First-principles data

| Compound | Space group | Case | Method | Remark | Result |
|---|---|---|---|---|---|
| B2 cobalt aluminide | - | using the CoFe cell parameters | DFT (PBEsol) | doubtful | mean magnitude of the group velocity on the Fermi surface 2.997 10⁵ m/s |
| ZrN | P63/mmc | -0.5% uniaxial strain along [0001] | DFT (LDA) | doubtful | mean magnitude of the group velocity on the Fermi surface 4.752 10⁵ m/s |
| CsCl-type LiAg | - | - | revPBE+D3(BJ) | doubtful | mean magnitude of the group velocity on the Fermi surface 10.33 10⁵ m/s |
| tetragonal NiCu2 | I4/mmm | - | DFT (PBEsol) | - | mean magnitude of the group velocity on the Fermi surface 4.895 10⁵ m/s; free-carrier plasma energy averaged over all directions 6.337 eV; intraband plasma energy for polarisation parallel to the basal plane 6.479 eV; c-axis Drude plasma frequency 6.043 eV; product of resistivity and electron mean free path, averaged over directions 6.736 10⁻¹⁶ Ω m²; ρλ perpendicular to the c-axis 6.127 10⁻¹⁶ Ω m² |
| NbVP2 | Imm2 | - | DFT (PBE) | - | mean magnitude of the group velocity on the Fermi surface 2.461 10⁵ m/s |
| AlB2-type holmium diboride | - | - | PBE+U | - | mean magnitude of the group velocity on the Fermi surface 5.979 10⁵ m/s; largest atomic spin magnetic moment 3.985 μB |
| bcc indium | - | - | DFT (PBE) | doubtful | mean magnitude of the group velocity on the Fermi surface 13.73 10⁵ m/s |
| orthorhombic Ag2InSn | Cmmm | - | r²SCAN+rVV10 | - | mean magnitude of the group velocity on the Fermi surface 11.96 10⁵ m/s |
| ThSi2 | I4/mmm | - | DFT (r2SCAN) | - | mean magnitude of the group velocity on the Fermi surface 6.313 10⁵ m/s; energy difference ΔE with respect to the I41/amd phase 380.8 meV/atom |
| hexagonal ordered Hf0.5Zr0.5N | P-6m2 | - | DFT (LDA) | doubtful | mean magnitude of the group velocity on the Fermi surface 4.873 10⁵ m/s |
| hexagonal NaSb | P63/mmc | - | DFT (r2SCAN) | doubtful | mean magnitude of the group velocity on the Fermi surface 3.715 10⁵ m/s |
| hcp Pt | P63/mmc | - | DFT (r2SCAN) | - | mean magnitude of the group velocity on the Fermi surface 4.253 10⁵ m/s |
| CdSe | Fm-3m | +3.6% uniaxial strain along [111] | DFT (PBEsol) | - | mean magnitude of the group velocity on the Fermi surface 4.441 10⁵ m/s; strain energy per atom 5.685 meV/atom; tension-positive uniaxial stress 2.327 GPa |
| hexagonal titanium nitride | P63/mmc | - | DFT (PBE) | doubtful | mean magnitude of the group velocity on the Fermi surface 3.583 10⁵ m/s |
| BaSi | Cmcm | - | AM05 | doubtful | mean magnitude of the group velocity on the Fermi surface 2.704 10⁵ m/s |
| 4H-Au | P63/mmc | -0.75% uniaxial strain along [0001] | RPBE | - | mean magnitude of the group velocity on the Fermi surface 13.39 10⁵ m/s |
| AuAg | P-6m2 | - | DFT (LDA) | - | mean magnitude of the group velocity on the Fermi surface 12.90 10⁵ m/s; Hill shear modulus 36.11 GPa; Hill-averaged Young's modulus 100.7 GPa; νH 0.394; polycrystalline longitudinal sound velocity 3.666 km s⁻¹; transverse acoustic velocity vT in polycrystalline form 1.531 km s⁻¹ |
| B2 TiRu | Pm-3m | - | rSCAN | doubtful | mean magnitude of the group velocity on the Fermi surface 6.676 10⁵ m/s |
| hcp cadmium | - | - | DFT (LDA) | doubtful | mean magnitude of the group velocity on the Fermi surface 14.95 10⁵ m/s |
| Cu3Au-type AuAg3 | - | - | DFT (PBEsol) | doubtful | mean magnitude of the group velocity on the Fermi surface 10.72 10⁵ m/s; energy difference ΔE with respect to the R-3m phase -19.37 meV/atom |
| δ-tantalum nitride | - | - | MS2 | - | mean magnitude of the group velocity on the Fermi surface 10.17 10⁵ m/s |
| rhombohedral copper aluminum oxide | R3m | - | PBE+U+D3(BJ) | - | mean magnitude of the group velocity on the Fermi surface 1.414 10⁵ m/s |
| tetragonal SrSnSi2 | P4/mmm | under an applied pressure of 0.5 GPa | DFT (r2SCAN) | doubtful | mean magnitude of the group velocity on the Fermi surface 6.645 10⁵ m/s |
| fcc Ca | Fm-3m | - | r²SCAN+rVV10 | doubtful | mean magnitude of the group velocity on the Fermi surface 4.214 10⁵ m/s |
| hexagonal BaPtSb | P-6m2 | - | DFT (PBEsol) | doubtful | mean magnitude of the group velocity on the Fermi surface 4.398 10⁵ m/s |
| tetragonal ordered Al0.5Ga0.5 | P4/mmm | under an applied pressure of 6 GPa | DFT (PBEsol) | - | mean magnitude of the group velocity on the Fermi surface 14.97 10⁵ m/s |
| cubic WRuAgAl | F-43m | using the TaRuAgAl cell parameters | r²SCAN+rVV10 | - | mean magnitude of the group velocity on the Fermi surface 2.975 10⁵ m/s |
| tetragonal AuAsO2 | P4mm | - | WC | - | mean magnitude of the group velocity on the Fermi surface 2.882 10⁵ m/s |
| B2 MgAg | Pm-3m | - | DFT (LDA) | doubtful | mean magnitude of the group velocity on the Fermi surface 12.64 10⁵ m/s |
| As | Pm-3m | - | PW91+SOC | - | mean magnitude of the group velocity on the Fermi surface 16.27 10⁵ m/s |
| cubic LuIn3 | Pm-3m | - | DFT (r2SCAN) | doubtful | mean magnitude of the group velocity on the Fermi surface 7.560 10⁵ m/s |
| trigonal EuGeN2 | P3m1 | using the EuSnN2 cell parameters | r²SCAN+rVV10 | - | mean magnitude of the group velocity on the Fermi surface 1.388 10⁵ m/s; largest atomic spin magnetic moment 6.301 μB |